In1 Pd1 Pt1 Y1 (110) surface [#216], 4.7 Å thick layer | DFT (r2SCAN) | average nearest-neighbor distance 2.749 Å | separation of the film's two opposite outermost atomic planes 2.594 Å | shortest interatomic distance 2.732 Å